Computed values

crystal & symmetry & functional & result \\
\hline
PuSrLi$_2$Br$_8$ & P-1, triclinic & r2SCAN+rVV10 shifted to the HSE06 gap & refractive index at 589 nm (at 57° from a) 1.94; refractive index at 589 nm (at 33° from b) 2.02; refractive index at 589 nm (at 34° from a) 2.10 \\
dilithium naphthalenedicarboxylate & P2$_1$/c, monoclinic & r2SCAN+rVV10 & hole mass (along b) 1.4 m_e; hole mass (along c) 5.9 m_e \\
alpha-ZrBa$_2$F$_8$ & - & r²SCAN & formation energy -4.22 eV per atom \\
C$_{14}$H$_{11}$O$_4$Rb & C2/c, monoclinic & r2SCAN+rVV10 & theoretical band gap 3.71 eV \\
NH4CoPO4·H2O & Pnma & r2SCAN+U+rVV10 & quadrupole coupling size (Co) 103 MHz; highest NQR line (Co) 21.7 MHz; field gradient Vzz (P) -1.71 ×10²¹ V/m²; field gradient's asymmetry (P) 0.83 \\
Ti$_2$Ca$_5$N$_6$ & C2/c, monoclinic & r²SCAN & r2SCAN gap without the coupling 2.19 eV \\
Ti4InSbN2 & P-6m2 & r²SCAN & interband ε2 (3 eV) 11; interband ε2 (5 eV) 11 \\
Ag$_2$MnFe$_2$P$_3$O$_{12}$ & C2/c, monoclinic & r2SCAN+U shifted to the HSE06 gap & theoretical onset above band gap 0.00 eV; onset of direct absorption at 10 per μm 1.12 eV; direct absorption at 589 nm 0.40 per μm; efficiency of an ideal solar cell 0.5 μm thick by direct absorption 18.1 % \\
Pt$_6$Y$_2$Si & R-3m, rhombohedral & r²SCAN & formation energy -1.18 eV per atom \\
Mg3Rh2IrSn3 & P-62m & r²SCAN & interband ε2 (0.5 eV) 44; interband ε2 (0.75 eV) 46; interband ε2 (1 eV) 30; interband ε2 (1.25 eV) 21; interband ε2 (1.5 eV) 21; interband ε2 (2 eV) 15 \\
Al$_3$In$_3$Y$_2$ & Pmmm, orthorhombic & r²SCAN & nearest neighbours (In–Al) 3.05 Å; nearest neighbours (Y–Al) 3.09 Å \\
La$_3$Ge$_4$ & Cmcm, orthorhombic & r²SCAN & interband ε2 (3 eV) 15; interband ε2 (5 eV) 8.8 \\